non-crystalline InGaZnO4, In atom (bonded to 6 O; 2.51 Å from the defect) at interstitial H (charge -1; as a hydroxyl; nearest metals In at 2.5 Å, In at 2.5 Å, In at 2.6 Å, Zn at 2.9 Å and Ga at 3.1 Å) by LAK on r2SCAN geometries (remark: such values missed their lab check, which had only other elements; a learned potential made the glass; metals trap two of the electrons, and in HSE06 such forms are almost never as stable as charge +1; includes a lasting rearrangement of the glass) -> quadrupole coupling C_Q of ¹¹⁵In 133 MHz
monoclinic HfO2 (P21/c), Ti_Hf-V_O pair, charge +2, on the O site with 3 Hf at 2.04 to 2.14 Å, atom: Hf with 6 O at 2.03 to 2.20 Å, 2.3 Å from the defect by HSE06 ΔSCF on r2SCAN geometries (remark: such values missed their lab check, which had only other elements; the frozen core may make Hf's shifts 10 to 20% too large) -> core-level Hf 4f binding-energy shift (relative to the perfect crystal) 0.58 eV
ZrO2, antipolar o-phase (Pbca), Ge on 6.25% of cation sites, 3.12% of O sites vacant and uncompensated, stress-free, one quasi-random Zr30Ge2O62 cell by r2SCAN+rVV10 (remark: not checked against measurements) -> energy relative to the polar Pca21 phase -5.0 meV per formula unit
Ni (Fm-3m), F trapped at a vacancy, ferromagnetic, F next to 9 Ni by RPBE (remark: not checked against measurements) -> binding energy of interstitial F to the vacancy (positive if they attract, without zero-point energy) 2.42 eV, binding energy of interstitial F to the vacancy (positive if they attract, with zero-point energy) 2.47 eV
the gas-phase ion-pair formation e⁻ + YCp2 → YCp⁺ + Cp⁻ + e⁻ by ωB97M-V//ωB97X-D3(BJ) (remark: not checked against measurements) -> thermochemical threshold energy at 0 K 7.87 eV
zinc-blende SiGe (F-43m), vacancy of Si, an ordered alloy, net spin 3 μB at charge -1 and 2 μB at charge -2 by r2SCAN + one-dimensional multiphonon theory with HSE06 coupling (remark: the spin is unsure; such values missed their lab check badly, and real capture can be far faster) -> direct multiphonon capture cross-section at 300 K (electron capture at charge -1) 2.1e-16 cm²
indium gallium oxide (amorphous, 1 In per 2 Ga), O atom (bonded to 3 Ga; 2.82 Å from the defect) at interstitial H (charge +1; as a hydroxyl; nearest metals Ga at 2.5 Å, Ga at 2.5 Å, Ga at 2.7 Å, Ga at 3.3 Å and Ga at 3.5 Å) by r2SCAN (remark: not checked against measurements; a learned potential made the glass; without the cell's charged background, about 0.2 eV higher per unit of positive charge; with the core hole its sign may differ) -> initial-state O 1s binding-energy shift (relative to its element's mean in the defect-free film) -0.05 eV, initial-state O 1s binding-energy shift (relative to the same atom without the defect) 0.12 eV
gas-phase ion-pair formation e⁻ + Ni(OH)(Me-amd) → Ni(OH)⁺ + Me-amd⁻ + e⁻, Me-amd: N,N'-dimethylacetamidinato by r2SCAN-D4//ωB97X-D3(BJ) (remark: not checked against measurements) -> thermochemical threshold energy at 0 K 10.51 eV
*NH2 → *NH + *H over Co(0001) by r2SCAN+rVV10//rev-vdW-DF2 (remark: the same calculation in rev-vdW-DF2 missed its lab check) -> activation barrier from the adsorbed reactant 0.76 eV
NiO(100), initially unterminated, after 5.8 O/nm² were exchanged for 2 Cl each, 1.38 nm² cell by r2SCAN+rVV10 (remark: a rebuilt layer, which a real surface needn't reach) -> mean Bader charge (added Cl bonded to 3 Ni) -0.60 e, mean Cl-Ni bond length (added Cl bonded to 3 Ni) 2.424 Å
Mg-substituted rutile TiO2 (8-f.u. supercell, 1 Mg_Ti, 1 oxygen vacancy), lowest arrangement found, (110) film clamped to the lattice of MoO2, space group P1, the ideal rutile cell's axes a ≤ b by PBEsol (remark: the same calculation in PBEsol on the r2SCAN+rVV10 structure missed its lab check; for one orientation of the dopants) -> optical permittivity along a 5.47, optical permittivity along b 5.45, optical permittivity along c 6.55
interstitial O at the coincidence interface of Al3Sc(111) with Ti(0001), one solute atom per 0.87 nm², matched at 1:4 surface cells, rotated by 0°, Ti strained by -1.6% and -1.6% by r2SCAN (remark: not checked against measurements; an idealized interface, with no sites tried inside the Ti; the conductor would break within itself first) -> free-surface segregation energy from an interstitial site in bulk Al3Sc (negative if bound) (solute on the Ti fracture surface) -2.90 eV
gaseous AlMe(OSiH3)⁺, singlet, cation of: methyl(siloxo)aluminium by ωB97X-D3(BJ) -> zero-point energy 1.812 eV
an adlayer of atomic P on Si-terminated CoSi2(111), 1.12 nm² cell by rev-vdW-DF2 (remark: not checked against measurements) -> mean formation energy per adsorbate (16.1 per nm², against PH3(g) and H2(g)) -0.49 eV
SiO2 on Si(110), O atom (bonded to 2 Si at 1.61 Å with an angle of 145°; 3.5 Å from the defect's centre; 5.0 Å into the amorphous SiO2 from the interface) at an O vacancy (charge 0; 3.4 Å into the amorphous SiO2 from the interface) in a stack by PBEsol ΔSCF on HSE06 geometries (remark: atoms' shifts narrowly missed their lab check; one small model of the interface) -> core-level O 1s binding-energy shift (relative to the mean line inside the amorphous SiO2 without the defect) -0.19 eV, initial-state part of the O 1s shift (relative to the mean line inside the amorphous SiO2 without the defect) -0.09 eV, final-state (screening) part of the O 1s shift (relative to the mean line inside the amorphous SiO2 without the defect) -0.10 eV
(10-10) surface of AlN with one NH2 group bonded to each outermost aluminum and one hydrogen atom to each outermost nitrogen, band of the C-H stretch of CH3 bonded to N (the 3rd highest in wavenumber of 3 such; one mode per cell) at the reacting site after the step N-H* + Hf(NMe2)4 → N-Hf(NMe2)3* + HNMe2, 0.9 nm² cell by r2SCAN+rVV10 (remark: noisy force constants; the product may have lower forms) -> Cartesian force constant between the bond's two atoms (along the bond) 25.7 eV/Å²